GaTaW$_{2}$ (Fm-3m, cubic)
functional: r²SCAN
calculated density: 16.05 g/cm³
decomposition energy (negative if stable): 421 meV atom⁻¹
cohesive energy: 6.42 eV atom⁻¹
D(E$_{F}$): 0.98 per eV per atom

Cd$_{2}$Pd$_{2}$Sr (I4/mmm, tetragonal)
functional: r2SCAN+rVV10
calculated density: 7.58 g/cm³
cohesive energy: 3.11 eV atom⁻¹
D(E$_{F}$): 0.343 per eV per atom